Zr4Mn3Fe3Si2 [P-6m2] / r²SCAN / energy gain of noncollinear order over the lowest collinear state: 0.0 meV per magnetic atom / energy gain of noncollinear order at fixed geometry: 0.0 meV per magnetic atom / stabilisation energy of non-coplanar magnetic order with respect to the lowest-energy planar or collinear order: 0.0 meV per magnetic atom / energy gain ΔE of the lowest spin order identified, collinear or noncollinear, vs. the candidate's own order: 0.0 meV per magnetic atom / net magnetisation per magnetic atom with non-collinear spins allowed: 0.92 μ_B / net magnetization μ₀M with unconstrained spin directions: 0.35 T
Fe2VSi [Fm-3m] / r²SCAN / energy gain of noncollinear order over the lowest collinear state: 0.0 meV per magnetic atom / energy gain of noncollinear order at fixed geometry: 0.0 meV per magnetic atom / stabilisation energy of non-coplanar magnetic order with respect to the lowest-energy planar or collinear order: 0.0 meV per magnetic atom / energy gain ΔE of the lowest spin order identified, collinear or noncollinear, vs. the candidate's own order: 0.0 meV per magnetic atom / net magnetisation per magnetic atom with non-collinear spins allowed: 0.00 μ_B / net magnetization μ₀M with unconstrained spin directions: 0.00 T